Calculated properties

Calculations on Ru(cyclo[CH2CHCHCHCHCH]) adsorbed on Ru(10-15) precovered with 13.3 O per nm² (1.35 nm² cell) with RPBE//rev-vdW-DF2 (remark: the same calculation in rev-vdW-DF2 missed its lab check on clean surfaces; an adsorbate's ring lies on the surface, and has nearly left its metal; the search may have missed a lower arrangement of the layer; it binds differently on the clean surface) yield an adsorption energy relative to that on the clean surface (positive = destabilized) of 1.75 eV.